DFT results

Si (space group Fd-3m, no. 227), Bi substituting for Si at an undissociated 60° dislocation, Burgers vector 1/2⟨110⟩, line along ⟨110⟩, glide plane (111), core structure: glide set, with a 5/7 ring and its core atoms paired along the line, one defect per 15.4 Å of line by HSE06 on r2SCAN geometries (remark: the same calculation in r2SCAN missed its lab check) -> binding energy to the dislocation (positive if they attract, charge +1) 0.76 eV
SiC (space group P63mc, no. 186), Mg_Si at the Si core of the basal-plane 30° Shockley partial dislocation, 4H polytype, Burgers vector 1/3⟨1-100⟩, line along ⟨11-20⟩, glide plane (0001), core structure: glide set, with its core atoms paired along the line, one defect per 12.3 Å of line by HSE06 on r2SCAN geometries (remark: the same calculation in r2SCAN missed its lab check in Si) -> binding energy to the dislocation (positive if they attract, Fermi level 0.72 eV above the valence band) 2.85 eV, binding energy to the dislocation (positive if they attract, Fermi level 2.96 eV above the valence band) 0.77 eV